Calculated properties

formula; case; functional; remark; result
interstitial Tl in a-SiCN:H with 39 at.% H; charge state +3, EF at midgap, averaged over the lowest-energy site of each cell; r²SCAN+rVV10 on r²SCAN geometries; "not checked against measurements; the glass is a bond-switching model"; "solution energy (against bulk Tl) 5.87 eV; solution energy (against a free Tl atom) 3.52 eV"
the third transition state in the aqueous cleavage of the Y-O bond of Y(OH)2(H2O)-OSi(OH)3 (a cluster model of a silicate of Y) by HF with H3O⁺; "3 further explicit waters, etchant at 1 mol/L, its parts already together, a path on which the metal first binds the new group; at this point: Y-O breaks"; ωB97M-V/SMD//B3LYP-D4; -; "Y-O Wiberg bond order (bond to the leaving group) 0.09; intrinsic atomic orbital charge on the central Y 1.51 e; intrinsic atomic orbital charge on the leaving O -0.89 e"
gas-phase reaction ZnMe(O2CH) → ZnHMe + CO2; -; transition-state theory on PBE0-D3(BJ); not checked against measurements; "log10 of the high-pressure rate constant in s⁻¹ (200 °C) -1.4; log10 of the high-pressure rate constant in s⁻¹ (300 °C) 1.3; log10 of the high-pressure rate constant in s⁻¹ (400 °C) 3.1"
AlMe3 adsorbed on fluorinated bixbyite Y2O3(111), with 9.3 F per nm²; undissociated, 0.52 molecules/nm²; RPBE-D3//r²SCAN+rVV10; "not checked against measurements; one of several forms of this termination"; adsorption energy (against half a free Al2Me6 molecule) -1.23 eV
ZrO₂ (Pca2₁); biaxially strained (0%) (111) film, monodomain state, direction 1 the long axis and direction 3 the polar axis, with P measured from fluorite; PBEsol; not checked against measurements; "elastic constant C44 82 GPa; elastic constant C55 85 GPa; elastic constant C66 121 GPa"
gas-phase protolysis Pt(MeCp)(CH3)3 + H2O2 → Pt(MeCp)(CH3)2(OOH) + CH4; -; transition-state theory with Eckart tunneling on PW6B95-D3(BJ)//ωB97X-D3(BJ); the same calculation in ωB97M-V missed its lab check on rates; "log10 of the rate constant in cm³ molecule⁻¹ s⁻¹ (100 °C, high-pressure limit) -37.8; log10 of the rate constant in cm³ molecule⁻¹ s⁻¹ (200 °C, high-pressure limit) -33.1; log10 of the rate constant in cm³ molecule⁻¹ s⁻¹ (300 °C, high-pressure limit) -29.9; log10 of the rate constant in cm³ molecule⁻¹ s⁻¹ (400 °C, high-pressure limit) -27.6"
ionizing electron–Zr(NH₂)₄ collision producing Zr(NH₂)₃ + NH₂⁺ + 2e in the gas phase; -; CCSD(T)//ωB97X-D3(BJ); not checked against measurements; thermochemical threshold energy at 0 K 15.38 eV
a-In–Ga–Zn–O with cation ratio In:Ga:Zn = 3:1:2; "Zn atom (bonded to 4 O; 3.55 Å from the defect) at interstitial H (charge +1; as a hydroxyl; nearest metals In at 2.6 Å, In at 2.7 Å, In at 2.8 Å, Ga at 2.8 Å and In at 2.9 Å)"; r²SCAN; "such values missed their lab check; a learned potential made the glass; the sign means little, as η is near 1"; "quadrupole coupling C_Q of ⁶⁷Zn 22.3 MHz; field-gradient asymmetry η 0.91"